Simulation summary

We ran r²SCAN on the In_{Pb} defect in BaCaPb in Pnma, orthorhombic (on 1 of 8 sublattice sites) and found that its lattice parameter along the a axis is 8.957 Å, its b-axis length is 5.337 Å, its lattice constant c is 9.800 Å, its mean distance between the dopant and its 9 nearest neighbours is 3.587 Å and its change in cell volume per atom is 0.412 %. When a neutral H interstitial in Sn8Si7C in Cm (48-atom cell) is calculated with GGA-PBEsol, the largest displacement magnitude among host-lattice atoms is 1.861 Å. We ran HSEsol on As substituting for Sn in Pt2Zn3Sn2 in P63/mmc (1 in 12) and found that its DOS within ~0.4 eV of E_F is 0.224 states/eV per atom. When Fe3Ir3Co8 in Cmmm, orthorhombic is calculated with r²SCAN, the average distance from Fe to its 12 nearest neighbors is 2.616 Å. We ran GGA-PBEsol on the (110) surface plane of Cs2TaBr2I4 in C2/m, monoclinic (19.3 Å thick layer) and found that its theoretical energy gap is 0.0 eV. When the P_{In} defect in corundum-type indium oxide (on 1 of 16 sublattice sites) is calculated with HSE, the theoretical largest spacing between adjacent energy levels near the Fermi level is 1.629 eV and the theoretical HOMO-LUMO gap is 1.196 eV. As measured, undoped In2O3 (corundum type, R-3c) has a band gap of 3.0 eV (approximate). We ran HSE on the (111) surface plane of RaF2 (radium fluoride) in Fm-3m, cubic (11.0 Å thick layer) and found that its γ_surf is 0.3 J m-2. We ran LDA on Ti3Cu in P4/mmm, tetragonal and found that its DOS within ~0.4 eV of E_F is 1.070 states/eV per atom. We ran OFR2 on ordered Mg0.25Hg0.75Te in R3m, rhombohedral (remark: doubtful: it includes the strain energy of another functional's geometry) and found that its formation energy is -0.3 eV/atom. We ran HSEsol on the (001) surface of V11Pt in Immm (6.2 Å film) and found that its DOS within ~0.2 eV of E_F is 0.964 states/eV per atom. We ran MACE-MPA-0 (machine-learned potential) on Pt2Co5Cu in Cmmm, orthorhombic and found that its transverse acoustic velocity v_T in polycrystalline form is 2.814 km s⁻¹ and its elastic-constant Debye temperature T_D is 403.9 K. When the Hg_{Ag} defect in MgSc4AgZn2 in R-3m, rhombohedral (doped with 25% mercury) is calculated with r²SCAN, the DOS within ~0.4 eV of E_F is 0.774 states/eV per atom. When the Ru_{Ir} defect in Mg3ZrIr4 in P4/mmm, tetragonal (on 1 of 16 sublattice sites) is calculated with GGA-PBEsol, the DOS within ~0.4 eV of E_F is 0.496 states/eV per atom. We ran r²SCAN+SOC on the Hf_{Zr} defect in Zr2V3Ir in P63/mmc, hexagonal (doped with 25% hafnium) and found that its DOS within ~0.4 eV of E_F is 0.916 states/eV per atom. We ran r²SCAN on SnGe11 in Pm, monoclinic and found that its lattice parameter along the a axis is 7.052 Å, its b-axis length is 4.067 Å and its lattice constant c is 9.970 Å. We ran HSE on Cu2PSe4 in I-42m, tetragonal (remark: doubtful: it includes the strain energy of another functional's geometry) and found that its formation energy is -0.2 eV/atom. We ran GGA-PBEsol on the P_{O} defect in MgHOF in Pnma, orthorhombic (on 1 of 8 sublattice sites) and found that its substitution energy E_sub is 7.2 eV. We ran HSE on the neutral Ca_{i} defect in Ca2Ir4ZnP3 in P-4m2, tetragonal (30-atom supercell, referenced to the pure elements) (remark: doubtful: it includes the strain energy of another functional's geometry) and found that its E_form is 3.7 eV. We ran LDA on cubic scandium oxide in Ia-3, cubic (remark: doubtful: it includes the strain energy of another functional's geometry) and found that its formation energy is -4.0 eV/atom. Measurements on Sc2O3 (Ia-3) find a formation enthalpy of -1908.7 kJ/mol, or -3.9565 eV/atom (298 K). When the P_{Se} defect (site 1 of 3) in ZrSn4S7Se3 in P3m1, trigonal (on 1 of 9 sublattice sites) is calculated with HSE06+D3(BJ), the theoretical HOMO-LUMO gap is 0.000 eV. We ran BEEF-vdW on the Zn_{Ag} defect (site 3 of 3) in Ba6Ag5Ga in C2/m, monoclinic (on 1 of 10 sublattice sites) and found that its DOS within ~0.4 eV of E_F is 0.810 states/eV per atom. When the Zr_{Ta} defect in TaCo5 in Cmmm, orthorhombic (on 1 of 6 sublattice sites) is calculated with GGA-PBEsol, the DOS within ~0.4 eV of E_F is 1.099 states/eV per atom, the spin polarization near E_F is -34.62 %, the net spin magnetic moment per cell is 28.89 Bohr magnetons and the largest single-site spin moment (m_max) is 1.296 Bohr magnetons. We ran HSE on the neutral H_{i} defect in Sc6IrO12 in R-3, rhombohedral (38-atom supercell, referenced to the pure elements) and found that its E_form is -1.0 eV. We ran r²SCAN on the neutral V_{Ga} defect (site 2 of 2) in ordered Ga0.75Al0.25N in I-42m, tetragonal (supercell size: 32 atoms) and found that its net spin magnetic moment per cell is 0.999 Bohr magnetons and its largest single-site spin moment (m_max) is 0.186 Bohr magnetons. When the neutral V_{Mg} defect (next to 12 Co, 1 Mg and 3 Nb) in Mg3NbCo8 in P3m1, trigonal (supercell size: 36 atoms) is calculated with GGA-PBEsol (remark: doubtful), the net spin magnetic moment per cell is 25.41 Bohr magnetons. When ZnMoO4 (zinc molybdate) in P21/c, monoclinic is calculated with GGA-PBEsol, the formation energy is -1.8 eV/atom. Experimentally, ZnMoO4 (P-1) has a formation enthalpy of -1139.7 kJ/mol. We ran LDA on the Br_{Te} defect in Hf3S3Se2Te in P3m1, trigonal (on 1 of 4 sublattice sites) (remark: doubtful: it includes the strain energy of another functional's geometry) and found that its substitution energy E_sub is -1.4 eV. We ran r²SCAN+rVV10 on the (100) surface of CrMnSb2O8 in Cmmm (9.6 Å film) (remark: not the ground state) and found that its work function Φ is 5.9 eV. We ran GGA-PBEsol on the (001) surface plane of Pd4Cu5 in Immm, orthorhombic (10.6 Å thick layer) and found that its DOS within ~0.2 eV of E_F is 0.587 states/eV per atom. When VMoSn3Te10 in Cm, monoclinic is calculated with GGA-PBEsol, the mass per unit volume is 6.980 g/cc, the mean nearest-neighbour distance is 2.774 Å, the lattice parameter along the a axis is 14.63 Å, the b-axis length is 3.760 Å, the lattice constant c is 15.78 Å and the lattice parameter β (conventional cell) is 102.7 deg. We ran r²SCAN on the (100) surface plane of tetragonal perovskite SrNbO3 in I4/mcm, tetragonal (11.3 Å thick layer) and found that its mean nearest-neighbour distance is 2.094 Å, its film thickness (nucleus to nucleus) is 10.48 Å and its shortest interatomic contact is 1.876 Å. When Ni3Ag3Sn2 in R-3m, rhombohedral is calculated with MACE-MPA-0 (machine-learned potential), the bulk modulus is 73 GPa.